## zinc cyanamide (I-42d)
r2SCAN results
energy offset between the first and second valence bands: 0.04 eV